Calculated properties

We ran r²SCAN linear response, Monte Carlo on FeRh2Cd (P4/mmm, tetragonal) (transition: Curie) and found that its Curie point from linear-response theory is 918 K.
When L12 MnPt3 (Pm-3m, cubic) (transition: Curie) is calculated with r²SCAN linear response, Monte Carlo, the Curie point from linear-response theory is 330 K. Experiment gives MnPt3 (Pm-3m) a Curie temperature of 390 K (Cu3Au type).